Calculated properties

| Formula | Symmetry | Case | Theory | Remark | Electron affinity [eV] |
|---|---|---|---|---|---|
| Pb₂SrTe₃(112̄0) slab | P3̄m1 | 9.2 Å slab | r2SCAN | - | 3.03 |
| ZnBeTe₂(0 1 0) slab | Cm | 10.3 Å slab | HSE06 | - | 3.24 |
| β-AlLiH₄(0 0 1) slab | - | 13.0 Å slab | HSEsol | - | 2.05 |
| IrNb₂Si₂(1 0 0) slab | P4/mbm | 12.2 Å slab | HSE06 | doubtful | 4.21 |
| ZrTl₄Te₄(1 1 0) slab | C2/m | 12.1 Å slab | r2SCAN | - | 3.74 |
| pyrite-type SiN₂(1 1 0) slab | - | 9.4 Å slab | rSCAN | - | 4.82 |
| NiLaO₆I(112̄0) slab | P312 | 10.4 Å slab | LDA | - | 5.59 |
| LaSeO₃F(0 0 1) slab | P2₁/m | 20.1 Å slab | r2SCAN | - | 1.24 |
| InAlNSb | P3m1 | (11-20) surface, 5.8 Å film | HSE06 | doubtful: this k-mesh is coarse for a metal | 4.60 |
| AuAgRb₂H₆(1 0 0) slab | I4/mmm | 5.8 Å slab | PBEsol | - | 1.89 |
| Zr3SSe5 | P31m | sheet, 1 layer | r2SCAN+D3(BJ) | - | 5.15 |
| AgTeI(0 1 0) slab | C2/m | 4.2 Å slab | PBEsol | - | 4.93 |
| SnRbCl₃(1 0 0) slab | P2₁/m | 11.0 Å slab | HSE06 | - | 2.29 |
| InAgTe₂(0 1 0) slab | Pna2₁ | 9.1 Å slab | PBEsol | - | 4.04 |
| GaAl4As3Sb2 | I-4m2 | (100) surface, 6.2 Å film | HISS | - | 4.82 |
| PdLi₂Br₆ | P3̄1m | 2D form, 1L | TASK | - | 5.82 |
| Ca₂SrO₃(101̄0) slab | P3̄m1 | 12.0 Å slab | sX-LDA | - | 2.44 |
| Ge₃SSeTe(0 1 0) slab | Cm | 9.9 Å slab | r2SCAN | - | 4.10 |
| CsInBr3 | R-3 | (10-10) surface, 9.4 Å film | r2SCAN | - | 3.85 |
| La2SeF2Cl2 | R-3m | sheet, 2 layers | HISS | - | 3.58 |
| ZnMnF₄(0 1 0) slab | P2₁/c | 7.2 Å slab | SOGGA | not the ground state | 4.36 |
| AgAt | F-43m | (110) surface, 7.0 Å film | r2SCAN | - | 3.73 |
| InZnAsSe(112̄0) slab | R3m | 16.7 Å slab | rVV10 | - | 4.56 |
| Na₃BrI₂(1 1 0) slab | I4/mmm | 15.7 Å slab | PBEsol | - | 2.25 |